| formula | case | functional | remark | lowest temperature of the ALD window (scanned from 50 to 400 °C) [°C] |
|---|---|---|---|---|
| thermal ALD of Ru on Ru(10-11) from Ru(dmpd)2, then O2 | doses: 10 Pa for 2 s then 100 Pa for 10 s, with 5 s purges, dmpd: 2,4-dimethylpentadienyl | a mean-field microkinetic model on optB88-vdW//rev-vdW-DF2 (worse than guessing on published processes) | this model missed its lab check; the model has no sink for the precursor's carbon, so any that stays limits growth; saturation is unsure, as dense layers rebuild the surface | 175 |
| thermal ALD of Cu on Cu(111) from Cu(hfac)(cod), then O2, then H2 | doses: 10 Pa for 2 s then 100 Pa for 10 s then 100 Pa for 10 s, with 5 s purges, cod: 1,5-cyclooctadiene, hfac: hexafluoroacetylacetonate | a mean-field microkinetic model on r²SCAN+rVV10//rev-vdW-DF2 (worse than guessing on published processes) | this model missed its lab check; the precursor already loosens a ligand as it lands; the model has no sink for the precursor's carbon, so any that stays limits growth; saturation is unsure, as dense layers rebuild the surface; the window has gaps | 150 |